Computed values

Zn on Ga's site in GaPoBr in P21/c (in the growth that favours it most) was studied in r²SCAN+rVV10 with HSE06 band edges (remark: further charges may be stable), where its E_form (EF at midgap) equals 0.53 eV.

The (101) surface of LaAgOS in P4/nmm (ending in La over AgO, from the bulk band edges) was studied in r2SCAN meta-GGA, where its E_vac − E_VBM equals 3.6 eV.

The Mg-H pair (Mg_Hf–H_i) in ferroelectric orthorhombic hafnium oxide was studied in HSE06 hybrid DFT (remark: the host may rearrange around Mg_Hf–H_i(+1); the host may rearrange around Mg_Hf(0)), where its E_bind for (Mg_Hf–H_i)^{1+} formed from Mg_Hf^{0} + H_i^{1+} (> 0 is attractive) equals 0.67 eV.

Within HSE06 hybrid DFT, the Ge-Se pair (Ge_Si–Se_Si) in silicon-I is found to have an E_bind for (Ge_Si–Se_Si)^{2+} formed from Ge_Si^{0} + Se_Si^{2+} (> 0 is attractive) of 0.09 eV, an E_bind for (Ge_Si–Se_Si)^{1+} formed from Ge_Si^{0} + Se_Si^{1+} (> 0 is attractive) of 0.06 eV and an E_bind for (Ge_Si–Se_Si)^{0} formed from Ge_Si^{0} + Se_Si^{0} (> 0 is attractive) of 0.05 eV.

The (010) surface of ScNiGa2 in #63 (terminated by Sc over 2 Ga) was studied in r2SCAN meta-GGA, where its work function Φ equals 3.5 eV.

The (001) surface of BaFe2(P2O7)2 in #2 (terminated by a half-occupied layer of Ba over O, from the bulk band edges) was studied in HSE06 hybrid DFT, where its E_vac − E_VBM equals 8.8 eV.

Within r2SCAN meta-GGA, the F-H pair (F_i–H_i) in quartz (silica) in #154 is found to have a metastable acceptor ionization energy (0/1-) of 6.71 eV and a metastable transition level ε(1-/2-) measured from the VBM of 4.46 eV.

Within r²SCAN with HSE06 band edges, Br incorporated on the S sublattice (Br_S) in enargite-type copper thiophosphate (Wyckoff 4b, (x, y, z) = (0.24, 0.67, 0.62)) is found to have an unpaired electron count at charge +1 of 0.00, an unpaired electron count at charge 0 of 1 and an unpaired electron count at charge -1 of 0.00.

In the lab, SiC (cubic, F-43m) shows an ionisation energy of 7 eV (photoemission threshold). The (10-10) surface of 14H-silicon carbide in #156 (terminated by SiC (out of Si5C5) over Si3C3 (out of Si5C5) and Si4C4, from the bulk band edges) was studied in r2SCAN meta-GGA, where its E_vac − E_VBM equals 5.9 eV.

The (100) surface of V2Ru3Zn in #123 (terminated by a half-occupied layer of V2Zn over 3 Ru) was studied in r2SCAN meta-GGA, where its surface energy equals 2.9 J/m^2.

Within r²SCAN with HSE06 band edges, Si vacancy in MgAl2SiN4 in I-42m (in the growth that favours it most) (remark: further charges may be stable) is found to have a ΔEf(q = -2) with the Fermi energy at the VBM of 14.03 eV, a ΔEf(q = -3) with the Fermi energy at the VBM of 18.05 eV and a ΔEf(q = -4) with the Fermi energy at the VBM of 22.76 eV.

A neutral S vacancy (V_S) in copper germanium sulfide in #44 (2b site (0, 0.5, 0.26), under S-rich conditions) was studied in r2SCAN meta-GGA, where its ΔEf without atomic relaxation equals 2.76 eV and its variation of the total magnetic moment equals 0.0 μB.

Within HSE06 hybrid DFT, the (01-1) surface of iron pyroborate in #2 (terminated by O over Fe, from the bulk band edges) is found to have an electron affinity χ of 1.9 eV.

The (110) surface of ordered GaSb0.75As0.25 in #121 (terminated by Ga over 2 Sb, from the bulk band edges) was studied in HSE06 hybrid DFT, where its electron affinity χ equals 4.0 eV.

An O interstitial (O_i) in Sr2Zr3O8 in #12 was studied in r²SCAN with HSE06 band edges (remark: further charges may be stable), where its transition level ε(0/2-) measured from the VBM equals 2.55 eV and its transition level ε(0/2-) measured down from the CBM equals 2.95 eV.

Within r2SCAN meta-GGA, the (011) surface of TiAsTe in #71 (terminated by Te over As) is found to have an azimuthally averaged tensile surface stress of 0.9 N/m.

The (001) surface of Cr2TeO6 in #136 (terminated by CrO2 over TeO2) was studied in r²SCAN+U, where its energy of the lowest unoccupied surface state below the CBM equals 0.32 eV and its azimuthally averaged tensile surface stress equals 0.4 N/m.

O incorporated on the S sublattice (O_S) in rock-salt barium sulfide in #225 was studied in r²SCAN+rVV10 with HSE06 band edges, where its transition level ε(2+/1+) measured from the VBM equals 0.31 eV, its transition level ε(2+/1+) measured down from the CBM equals 2.81 eV, its transition level ε(1+/0) measured from the VBM equals 0.44 eV and its donor ionization energy (1+/0) equals 2.68 eV.

Within r2SCAN meta-GGA, a neutral B vacancy in LaB2C2 in P4/mbm (B-rich) is found to have an E_form of 3.1 eV.

Within r²SCAN+rVV10, the (011) surface of C5H6O6U in P21/c (ending in half a plane of O over H, from the bulk band edges) is found to have an electron affinity χ of 4.9 eV.

The (101) surface of palladium(II) oxychloride in #141 (terminated by a half-occupied layer of Pd over Cl, from the bulk band edges) was studied in HSE06 hybrid DFT, where its electron affinity χ equals 4.5 eV.

Te on Cd's site in Cd4TeSe3 in Pmm2 (site 1a at 0 0 0) was studied in r²SCAN+rVV10 with HSE06 band edges, where its ZPL of the conduction-band-to-defect transition (initial charge state +1) equals 0.69 eV, its structural relaxation energy after a defect of charge +1 captures an electron equals 0.52 eV, its mean phonon energy Eph for capture of an electron by the +1 charge state equals 14 meV and its classical electron capture barrier for charge state +1 equals 0.01 eV.

Within HSE06 hybrid DFT, N incorporated on the O sublattice (N_O) in strontium zinc oxide in #62 (Wyckoff 4c, x = 0.26, y = 0.25, z = 0.46) is found to have a luminescence band width at 300 K for capture of a hole by the defect with charge -1 of 0.57 eV.

Within r²SCAN+rVV10 with HSE06 band edges, Sb vacancy in Sb2S3 in C2/m (site 4i at 0.13 0 0.49, in the growth that favours it most) is found to have a ΔEf(q = +1) with the Fermi energy at the VBM of 0.38 eV, a ΔEf(q = -1) with the Fermi energy at the VBM of 2.11 eV and a ΔEf(q = -3) with the Fermi energy at the VBM of 3.29 eV.

Within r²SCAN+rVV10 with HSE06 band edges, a Se vacancy (V_Se) in Ag3NbSe2S2 in #35 (optimal growth conditions for forming the defect) is found to have a ΔEf(q = +1) with the Fermi energy at the VBM of 2.68 eV, a ΔEf(q = 0) with the Fermi energy at the VBM of 2.39 eV, a ΔEf(q = -1) with the Fermi energy at the VBM of 4.47 eV and a ΔEf(q = -2) with the Fermi energy at the VBM of 7.15 eV.

Within r²SCAN+rVV10, a configurationally random alloy of ZrTe2.25S0.75 in #11 is found to have a V/N of 28 Å^3/atom.

Within HSE06 hybrid DFT, the (001) surface of AgPtTeO6 in C2/c (ending in 3 O over PtTe, from the bulk band edges) is found to have an electron affinity χ of 7.8 eV.

Within r2SCAN meta-GGA, the (100) surface of L12 Pt3In in #221 (terminated by 2 Pt over PtIn) is found to have a work function Φ of 5.5 eV.

A Ti vacancy (V_Ti) in TiSn3O8 in #71 was studied in r²SCAN with HSE06 band edges (remark: further charges may be stable), where its ZPL of the conduction-band-to-defect transition (initial charge state -3) equals 1.79 eV, its structural relaxation energy after a defect of charge -3 captures an electron equals 0.89 eV, its mean phonon energy Eph for capture of an electron by the -3 charge state equals 54 meV, its lower bound on the Huang–Rhys factor S for electron capture in charge state -3 equals 16.4, its classical electron capture barrier for charge state -3 equals 0.23 eV and its PL band maximum ħω_max for radiative capture of a CBM electron in charge state -3 equals 0.90 eV.

Within HSE06 hybrid DFT, Sr incorporated on the Ag sublattice (Sr_Ag) in wurtz-kesterite Ag2ZnSiS4 (2a position with (x, y, z) = (0, 0.15, 0)) is found to have a transition level ε(1+/0) measured from the VBM of 2.91 eV and a donor ionization energy (1+/0) of 0.04 eV.

N on O's site next to interstitial Cu in α-Al2O3 in R-3c was studied in r2SCAN meta-GGA, where its E_bind for (N_O–Cu_i)^{3+} formed from N_O^{1+} + Cu_i^{2+} (> 0 is attractive) equals 0.68 eV, its E_bind for (N_O–Cu_i)^{2+} formed from N_O^{0} + Cu_i^{2+} (> 0 is attractive) equals 1.11 eV, its E_bind for (N_O–Cu_i)^{1+} formed from N_O^{0} + Cu_i^{1+} (> 0 is attractive) equals 2.01 eV and its E_bind for (N_O–Cu_i)^{0} formed from N_O^{1-} + Cu_i^{1+} (> 0 is attractive) equals 1.10 eV.

Within r2SCAN meta-GGA, the (011) surface of MoRu6Al5 in #71 (terminated by Al over Ru, Al, Ru, Al, Ru and Mo) is found to have a work function Φ of 4.2 eV.